DFT results

Task: estimate the DFT (r2SCAN) result for Mn segregated at the Σ5 (310)[001] symmetric tilt grain boundary in fcc Ir (Ir-site substitution, d = 1.8 Å from the GB plane, GB area per solute 0.94 nm²) (remark: this method missed its lab check).
Answer: E_seg vs. substitutional solute in bulk Ir (E_seg < 0: segregation favored) 0.03 eV

Task: estimate the LAK on r²SCAN geometries result for an O atom (bonded to 1 Ga and 2 Zn; 3.92 Å from the defect) at interstitial H (charge +1; as a hydroxyl; nearest metals Ga at 2.4 Å, Zn at 2.5 Å, Zn at 2.7 Å, Zn at 2.7 Å and Zn at 3.2 Å) in InGaZnO4 in a low-density amorphous state at 4.75 g/cm³ (remark: such values missed their lab check; a learned potential made the glass).
Answer: ¹⁷O QCC (C_Q) 5.00 MHz